First-principles data

Crystal & Space group & Functional & Bulk modulus [GPa] \\
\hline
K₂HgBr₄ & Pbam, orthorhombic & r²SCAN+rVV10 & 20 \\